Calculated properties

With a mean-field microkinetic model on rev-vdW-DF2 (worse than guessing on published processes), we obtain for two-step thermal ALD of NiSi on Ni/Si-terminated NiSi(111) (Ni(EtCp)2 pulse, then SiH2I2 pulse) (doses: 10 Pa for 2 s then 100 Pa for 10 s, with 5 s purges) (remark: this model missed its lab check; growth from the precursor alone may be false; the model has no sink for the precursor's carbon, so any that stays limits growth; some by-products' volatility is assumed; no growth of NiSi; that may be false, as this functional puts deposition too far uphill) a net growth per cycle (GPC) of Ni at 100 °C of 0.011 atoms/nm² and a net growth per cycle (GPC) of Si at 100 °C of 0.011 atoms/nm².
With a mean-field microkinetic model on r²SCAN+rVV10//rev-vdW-DF2 (worse than guessing on published processes), we obtain for thermal ALD of Ni on Ni(111) from Ni(acac)2, then NH3, then H2 (doses: 10 Pa for 2 s then 100 Pa for 10 s then 100 Pa for 10 s, with 5 s purges, acac: acetylacetonate) (remark: this model missed its lab check; the model has no sink for the precursor's carbon, so any that stays limits growth; no growth of Ni; that may be false, as this functional puts deposition too far uphill) a net growth per cycle (GPC) of Ni at 100 °C of 0.00 atoms/nm².
With a mean-field microkinetic model on RPBE//rev-vdW-DF2 (worse than guessing on published processes), we obtain for a thermal (non-plasma) ALD process for NiSi2 on Si-terminated NiSi2(111) with sequential bis(ethylcyclopentadienyl)nickel and SiH2Cl2 exposures (doses: 10 Pa for 2 s then 100 Pa for 10 s, with 5 s purges) (remark: this model missed its lab check; growth from the precursor alone may be false; the model has no sink for the precursor's carbon, so any that stays limits growth; saturation is unsure, as dense layers rebuild the surface; no growth of NiSi2; that may be false, as this functional puts deposition too far uphill) a net growth per cycle (GPC) of Ni at 400 °C of 0.00 atoms/nm² and a net growth per cycle (GPC) of Si at 400 °C of 0.00 atoms/nm².
Calculations on Ni2Si thermal ALD (Ni(PF3)4 → SiH4) on Ni-terminated delta-Ni2Si(100) (b < a < c) (doses: 10 Pa for 2 s then 100 Pa for 10 s, with 5 s purges) with a mean-field microkinetic model on optB88-vdW//rev-vdW-DF2 (worse than guessing on published processes) (remark: this model missed its lab check; growth from the precursor alone may be false; saturation is unsure, as dense layers rebuild the surface; unlimited, CVD-like growth from an endless supply of gas, off the film's composition; not yet steady) yield a net growth per cycle (GPC) of Ni at 400 °C of 0.69 atoms/nm² and a net growth per cycle (GPC) of Si at 400 °C of 1.4 atoms/nm².